DFT results

Q: What does r2SCAN give for green phase BaLu2CuO5?
A: The electron density-of-states effective mass is 11 m_e, the effective density of states in the conduction band at 300 K is 9.5e+20 cm⁻³, the CB1–CB2 separation within the CBM spin channel is 0.00 eV, the hole effective mass is 12 m_e, the density-of-states mass m_d* for holes is 14 m_e and the VB effective density of states at 300 K is 1.3e+21 cm⁻³.

Q: What does r²SCAN+rVV10 give for Cs2Ag3Br5 (space group C2/m)?
A: The electron density-of-states effective mass is 0.37 m_e, the effective density of states in the conduction band at 300 K is 5.7e+18 cm⁻³, the ΔE to next CB is 1.57 eV, the hole effective mass is 1.9 m_e, the density-of-states mass m_d* for holes is 6.1 m_e and the VB effective density of states at 300 K is 3.7e+20 cm⁻³.

Task: estimate the r²SCAN+rVV10 result for C9H7NO4 (space group P2_1).
Answer: electron density-of-states effective mass 12 m_e, effective density of states in the conduction band at 300 K 1e+21 cm⁻³, ΔE to next CB 0.00 eV, hole effective mass 7.4 m_e, density-of-states mass m_d* for holes 9.3 m_e and VB effective density of states at 300 K 7.2e+20 cm⁻³

Q: What does r2SCAN give for Na2LiGaP2 (space group Ibam)?
A: The electron density-of-states effective mass is 1.1 m_e, the effective density of states in the conduction band at 300 K is 2.9e+19 cm⁻³, the ΔE to next CB is 1.11 eV, the hole effective mass is 0.80 m_e, the density-of-states mass m_d* for holes is 0.94 m_e and the VB effective density of states at 300 K is 2.3e+19 cm⁻³.

Q: What does r2SCAN give for K3ScSi2O7 (space group P63/mmc)?
A: The electron density-of-states effective mass is 0.65 m_e, the effective density of states in the conduction band at 300 K is 1.3e+19 cm⁻³, the ΔE to next CB is 0.45 eV, the hole effective mass is 2.0 m_e, the density-of-states mass m_d* for holes is 3.6 m_e and the VB effective density of states at 300 K is 1.7e+20 cm⁻³.

Q: What does r2SCAN give for SrZnOSe (space group Pnma)?
A: The electron density-of-states effective mass is 0.25 m_e, the effective density of states in the conduction band at 300 K is 3.1e+18 cm⁻³, the ΔE to next CB is 1.00 eV, the hole effective mass is 0.66 m_e, the density-of-states mass m_d* for holes is 0.99 m_e and the VB effective density of states at 300 K is 2.5e+19 cm⁻³.

Q: What does r2SCAN give for PdGeF6 (space group P-31c)?
A: The electron density-of-states effective mass is 22 m_e, the effective density of states in the conduction band at 300 K is 2.6e+21 cm⁻³, the CB1–CB2 separation within the CBM spin channel is 0.06 eV, the hole effective mass is 18 m_e, the density-of-states mass m_d* for holes is 26 m_e and the VB effective density of states at 300 K is 3.4e+21 cm⁻³.

Q: What does r²SCAN+U give for Li4FeGeO6 (space group C2)?
A: The electron density-of-states effective mass is 6.2 m_e, the effective density of states in the conduction band at 300 K is 3.8e+20 cm⁻³, the CB1–CB2 separation within the CBM spin channel is 1.35 eV, the hole effective mass is 3.1 m_e, the density-of-states mass m_d* for holes is 5.5 m_e and the VB effective density of states at 300 K is 3.3e+20 cm⁻³.

Q: What does r²SCAN+U give for NiTi2O2(PO4)2 (space group P2_1/c)?
A: The electron density-of-states effective mass is 6.0 m_e, the effective density of states in the conduction band at 300 K is 3.7e+20 cm⁻³, the CB1–CB2 separation within the CBM spin channel is 0.00 eV, the energy separation to the opposite-spin conduction band minimum is 0.01 eV, the hole effective mass is 7.2 m_e and the density-of-states mass m_d* for holes is 7.8 m_e.

Task: estimate the r²SCAN+rVV10 result for C12H6N2O2S2 (space group P2_1/c).
Answer: electron density-of-states effective mass 9.3 m_e, effective density of states in the conduction band at 300 K 7.1e+20 cm⁻³, ΔE to next CB 0.00 eV, hole effective mass 8.4 m_e, density-of-states mass m_d* for holes 13 m_e and VB effective density of states at 300 K 1.2e+21 cm⁻³

Task: estimate the r2SCAN result for KPaVO5 (space group C2/c).
Answer: electron density-of-states effective mass 2.5 m_e, effective density of states in the conduction band at 300 K 1e+20 cm⁻³, CB1–CB2 separation within the CBM spin channel 0.14 eV, energy separation to the opposite-spin conduction band minimum 0.52 eV, hole effective mass 9.0 m_e and density-of-states mass m_d* for holes 6.8 m_e

Task: estimate the r²SCAN+rVV10 result for RbNaTiS3 (space group Cmcm).
Answer: electron density-of-states effective mass 1.4 m_e, effective density of states in the conduction band at 300 K 4.2e+19 cm⁻³, ΔE to next CB 0.70 eV, hole effective mass 1.2 m_e, density-of-states mass m_d* for holes 3.0 m_e and VB effective density of states at 300 K 1.3e+20 cm⁻³

Task: estimate the r²SCAN+rVV10 result for Ba4Sb4Se11 (space group Pnnm).
Answer: electron density-of-states effective mass 4.0 m_e, effective density of states in the conduction band at 300 K 2e+20 cm⁻³, ΔE to next CB 0.00 eV, hole effective mass 1.1 m_e, density-of-states mass m_d* for holes 1.7 m_e and VB effective density of states at 300 K 5.8e+19 cm⁻³

Q: What does r2SCAN give for Li3Mn2USe6 (space group C2/m)?
A: The electron density-of-states effective mass is 2.7 m_e, the effective density of states in the conduction band at 300 K is 1.1e+20 cm⁻³, the CB1–CB2 separation within the CBM spin channel is 0.15 eV, the energy separation to the opposite-spin conduction band minimum is 0.64 eV, the hole effective mass is 0.70 m_e and the density-of-states mass m_d* for holes is 1.1 m_e.

Q: What does r²SCAN+rVV10 give for FePtSb6 (space group C2/m)?
A: The electron density-of-states effective mass is 0.52 m_e, the effective density of states in the conduction band at 300 K is 9.4e+18 cm⁻³, the ΔE to next CB is 0.00 eV, the hole effective mass is 0.099 m_e, the density-of-states mass m_d* for holes is 0.088 m_e and the VB effective density of states at 300 K is 6.6e+17 cm⁻³.

Task: estimate the r2SCAN result for CeRhAs (space group Pnma).
Answer: electron density-of-states effective mass 8.7 m_e, effective density of states in the conduction band at 300 K 6.5e+20 cm⁻³, CB1–CB2 separation within the CBM spin channel 0.00 eV, hole effective mass 2.1 m_e, density-of-states mass m_d* for holes 3.7 m_e and VB effective density of states at 300 K 1.8e+20 cm⁻³